## WRh₃Al₂ (space group P4/mmm, no. 123)
PET-OMat-S (machine-learned potential) results
lowest optical phonon at the zone centre (negative if imaginary): 104.6 cm⁻¹

## Ti4WGe3 (space group I4/mcm)
GGA-PBEsol results
lowest optical phonon at the zone centre (negative if imaginary): 105.0 cm⁻¹

## Sr2PdAuIn4 (space group Amm2)
MACE-MPA-0 (machine-learned potential) results
lowest optical phonon at the zone centre (negative if imaginary): 51.88 cm⁻¹

## half-Heusler HfPtPb (space group F-43m, no. 216)
GGA-PBEsol results
lowest optical phonon at the zone centre (negative if imaginary): 131.0 cm⁻¹

## Sc₅IrPt₄ (space group P4/mmm, no. 123)
PET-OMat-S (machine-learned potential) results
lowest optical phonon at the zone centre (negative if imaginary): 41.58 cm⁻¹

## AgZnInSe3 (space group Cm)
GGA-PBEsol results
lowest optical phonon at the zone centre (negative if imaginary): 32.37 cm⁻¹

## FePd₃Cu (space group Cmcm, no. 63)
PET-OMat-S (machine-learned potential) results
lowest optical phonon at the zone centre (negative if imaginary): 94.07 cm⁻¹

## MgYAu₂Zn₂ (space group P-3m1, no. 164)
PET-MAD-S 1.6 (machine-learned potential) results
lowest optical phonon at the zone centre (negative if imaginary): 62.17 cm⁻¹

## CaZr₄Zn₅ (space group P4/mmm, no. 123)
PET-OMAD-S (machine-learned potential) results
lowest optical phonon at the zone centre (negative if imaginary): 52.94 cm⁻¹

## TiTaSn (space group I4/mmm, no. 139)
PET-OMAD-S (machine-learned potential) results
lowest optical phonon at the zone centre (negative if imaginary): 84.28 cm⁻¹

## Ti₄GaGeN₂ (space group P-6m2, no. 187)
GGA-PBEsol results
lowest optical phonon at the zone centre (negative if imaginary): 96.12 cm⁻¹

## HfTa3WC5 (space group I4mm)
GGA-PBEsol results
lowest optical phonon at the zone centre (negative if imaginary): 89.29 cm⁻¹

## Pd₃Au₄ (space group Immm, no. 71)
GGA-PBEsol results
lowest optical phonon at the zone centre (negative if imaginary): 47.67 cm⁻¹

## Rb4KH5 (space group R-3m)
GGA-PBEsol results
lowest optical phonon at the zone centre (negative if imaginary): 33.88 cm⁻¹

## TaCo₅Al₄ (space group P4/mmm, no. 123)
GGA-PBEsol results
lowest optical phonon at the zone centre (negative if imaginary): 81.75 cm⁻¹

## SrMgGa₄ (space group P-6m2, no. 187)
GGA-PBEsol results
lowest optical phonon at the zone centre (negative if imaginary): 69.86 cm⁻¹

## Sr₂Sc₂Bi₂S (space group I4/mmm, no. 139)
GGA-PBEsol results
lowest optical phonon at the zone centre (negative if imaginary): 50.08 cm⁻¹

## NbV₅W₄ (space group P4/mmm, no. 123)
GGA-PBEsol results
lowest optical phonon at the zone centre (negative if imaginary): 37.32 cm⁻¹

## LaZrNbN3 (space group P21/m)
PET-OMAD-S (machine-learned potential) results
lowest optical phonon at the zone centre (negative if imaginary): 115.0 cm⁻¹

## La₃Pd₂Si₂N₃ (space group I4/mmm, no. 139)
PET-OMAD-S (machine-learned potential) results
lowest optical phonon at the zone centre (negative if imaginary): -75.05 cm⁻¹

## LaTeO4F (space group C2/m)
GGA-PBEsol results
lowest optical phonon at the zone centre (negative if imaginary): 47.66 cm⁻¹

## La2CuSi (space group R3m)
PET-OMAD-S (machine-learned potential) results
remark: doubtful: it relaxed to a cell whose proportions differ from the given one's by over 8%
lowest optical phonon at the zone centre (negative if imaginary): 93.43 cm⁻¹

## Ca₃FeN₃ (space group Cmcm, no. 63)
PET-OMat-S (machine-learned potential) results
lowest optical phonon at the zone centre (negative if imaginary): 96.94 cm⁻¹

## PdAu₃In₂ (space group C2/m, no. 12)
GGA-PBEsol results
lowest optical phonon at the zone centre (negative if imaginary): 28.09 cm⁻¹